Simulation summary

At the DFT (r2SCAN) level, RbZnI3 (space group Cmc21) shows a heat of formation of -1.26 eV atom⁻¹.

At the PET-OMAD-S (machine-learned potential) level, La3InCu4O8 (space group R-3m) shows a cell volume per atom of 16.7 Å3/atom.

According to DFT (LDA), Tl4GeBi2S (space group I-42m) has a cell volume per atom of 33.8 Å3/atom.

At the DFT (r2SCAN) level, BaAuIn3 (space group I4mm) (-1% biaxial strain in the (110) plane) shows a density of states within about 0.2 eV of the Fermi energy of 0.378 states/eV per atom, an elastic strain energy of 1.453 meV atom⁻¹ and an average in-plane stress (σxx + σyy)/2 (tensile > 0) of -0.890 GPa.

At the DFT (r2SCAN) level, YAu3Ge (space group P4mm) shows a heat of formation of -0.51 eV atom⁻¹.

At the DFT (LDA) level, Mg2ScSn (space group P4/mmm) shows a frequency of the lowest Γ-point optical mode (negative values denote imaginary frequencies) of 147.1 cm⁻¹.

According to AM05, Al3PBi2 (space group P3m1) has a cell volume per atom of 27.9 Å3/atom.

At the DFT (PBEsol) level, chalcopyrite ZnSnP2 (space group I-42d) (at 1 GPa) shows a calculated minimum vertical band gap of 0.868 eV. As measured, ZnSnP2 (chalcopyrite, I-42d) has a band gap of 1.45 eV (300 K, direct, undoped).

At the hybrid DFT (HSE06) level, Zn4SSeTe2 (space group Cm) shows a calculated minimum vertical band gap of 1.360 eV.

According to r2SCAN+rVV10, NiCoGe2Si2 (space group R3m) has a density of states within about 0.2 eV of the Fermi energy of 0.189 states/eV per atom.

According to PBEsol+SOC, V3S3SeTe2 (space group Cm) has a calculated E_gap of 0.00 eV.

According to DFT (r2SCAN), Cd2B (space group P-3m1) has a density of states within about 0.2 eV of the Fermi energy of 0.302 states/eV per atom.

At the SOGGA level, Sr2ScTaO6 (space group P4/mmm) shows a G_Hill of 99.74 GPa, a polycrystalline Young's modulus (Hill) of 249.0 GPa, an elastic stiffness constant C11 of 283.1 GPa, an elastic stiffness constant C12 of 120.6 GPa and an elastic stiffness constant C13 of 79.69 GPa.

At the DFT (r2SCAN) level, Nb5Ni (space group Cmmm) (at 5 GPa) shows a calculated E_gap of 0.00 eV.

At the DFT (PBEsol) level, Rb2InLaS4 (space group P2/m) (remark: without LO-TO splitting) shows a highest Γ-point phonon frequency of 270 cm⁻¹.

At the DFT (PBEsol) level, Be5Zr (space group P6/mmm) (remark: without LO-TO splitting) shows a highest Γ-point phonon frequency of 702 cm⁻¹.

According to DFT (r2SCAN), Ta2NiAl3 (space group P63/mmc) (at 10 GPa) has a volume strain εV of -4.837 %.

At the PET-OMat-S (machine-learned potential) level, Sn3Si2 (space group R-3m) (remark: without LO-TO splitting) shows a highest Γ-point phonon frequency of 431 cm⁻¹.

At the PET-MAD-S 1.6 (machine-learned potential) level, SrCa2PbTe2Se2 (space group P2/m) shows a compression modulus of 43 GPa.

At the DFT (r2SCAN) level, Mg2ZrIn (space group P4/mmm) (remark: doubtful) shows a c-axis lattice parameter of 8.409 Å.

At the TASK level, Cd3ZnS2Te2 (space group P3m1) shows a conduction-band effective mass of 0.20 m0.

At the r2SCAN+D3(BJ) level, HfIn2N2 (space group Pm) shows a compression modulus of 123 GPa.

According to HSE03, HfAgGa (space group Amm2) has a calculated E_gap of 0.00 eV.

At the DFT (r2SCAN) level, Li2AcBSeS3 (space group Cm) shows a static k value of 11.2.

At the DFT (r2SCAN) level, AlNb2GaSb2 (space group P-4m2) shows a frequency of the lowest Γ-point optical mode (negative values denote imaginary frequencies) of 97.60 cm⁻¹.

According to DFT (r2SCAN), InSnF5 (space group Immm) (-1.5% biaxial strain in the (001) plane) has an elastic strain energy of 3.151 meV atom⁻¹ and an average in-plane stress (σxx + σyy)/2 (tensile > 0) of -1.717 GPa.

At the RPA@r2SCAN level, BaSrNi2O6 (space group Fm-3m) shows a heat of formation of -1.65 eV atom⁻¹.

At the DFT (PBEsol) level, LaYCuZn (space group F-43m) shows a density of states within about 0.2 eV of the Fermi energy of 0.990 states/eV per atom, a mean carrier speed at the Fermi energy of 3.200 10⁵ m/s, a G_Hill of 27.01 GPa, a polycrystalline Young's modulus (Hill) of 70.86 GPa, an elastic stiffness constant C11 of 89.90 GPa and an elastic stiffness constant C12 of 49.24 GPa.

According to hybrid DFT (HSE06), Nb2PtAl3 (space group Cmmm) has a density of states within about 0.2 eV of the Fermi energy of 0.227 states/eV per atom.

According to DFT (PBEsol), K2Ba2BiSb (space group P-4m2) (-1.5% biaxial strain in the (100) plane) (remark: without LO-TO splitting) has a highest Γ-point phonon frequency of 129 cm⁻¹.

According to vdW-DF-cx, As4Se3 (space group R-3m) (at 3 GPa) has a cell volume per atom of 22.0 Å3/atom.

At the DFT (PBEsol) level, Ba3Zn2 (space group P-3m1) (remark: doubtful) shows an electrical resistivity at 300 K of 139.4 micro-ohm cm.